| crystal | symmetry | system | method | remark | result |
|---|---|---|---|---|---|
| Cs2TlSb | P21/m | (010) surface plane, film thickness 4.7 Å | MS0 | - | IP 2.91 eV |
| Ni3V2O8 | Cmce | Pd dopant on a Ni site (site 1 of 2), 1 of 6 replaced | rMS-RPBEl | doubtful: the run may have ended in a false, metastable or unconverged electronic or spin state | total spin moment m_s of the cell 10 μ_B |
| CoCu | R-3m | (10-11) surface plane, film thickness 6.4 Å | r2SCAN | - | magnetic moment 0.91 μ_B/atom |
| Pt4AuSn | P21/m | - | SevenNet-l3i5 (machine-learned potential) | - | lowest optical phonon frequency at Γ (imaginary shown as negative) 42.98 cm^-1 |
| SrMg2InGe | I4mm | - | PBEsol | without LO-TO splitting | top zone-centre optical mode 254 cm^-1 |
| AgFeO2 | C2/c | - | HISS | doubtful: the run may have ended in a false, metastable or unconverged electronic or spin state | magnetic moment 0.25 μ_B/atom |
| Zr3Ti2Al3 | C2 | - | r2SCAN | - | theoretical band-gap energy 0.00 eV |
| Sc3Ru2Ni | P4/mmm | - | r2SCAN | - | cell volume per atom 16.1 A^3/atom |
| β′-Mg9Si5 | - | Ni dopant on a Mg site (11-fold site), 1 of 18 replaced | r2SCAN | - | substitution energy E_sub 0.97 eV |
| Ca2Pd4Ge3Si | P-4m2 | neutral Pd-site vacancy (site 3 of 3), 30 atoms per supercell, pure elements as reference | PBEsol | - | energy of formation 1.50 eV |
| Ca2ScPd3As4 | P-4m2 | Lu dopant on a Sc site, 1 of 4 replaced | BEEF-vdW | - | density of states N(E) averaged over approximately E_F ± 0.4 eV 0.373 states/eV per atom |
| double perovskite La2NiRuO6 | - | (010) surface plane, film thickness 5.6 Å | r2SCAN | - | IP 4.49 eV |